{"compound": "WGe2", "space_group": "Pnma", "system": "Vac_W^{0} defect, W-rich chemical potentials", "method": "r2SCAN", "E_f [eV]": 1.97}
{"compound": "GaBe2CuTe4", "space_group": "I-42m", "system": "Vac_Cu^{0} defect, Cu-rich chemical potentials", "method": "r2SCAN+rVV10", "E_f [eV]": 0.39}